First-principles data

At the DFT (LDA) level, BiAgPI (R3m, No. 160) shows a lowest zone-center optical phonon frequency (negative if imaginary) of 57.58 1/cm.
At the GW (G₀W₀@PBE) level, zinc-blende SiGe (sheared by +2.25% between the [110] and [001] axes) shows a calculated band-gap energy of 0.9 eV. Measurements on Si0.5Ge0.5 (alloy, amorphous) find an optical gap of 1.43 eV (film, hydrogenated a-Si,Ge:H, about 50 at.% Ge, magnetron sputtered, Tauc plot).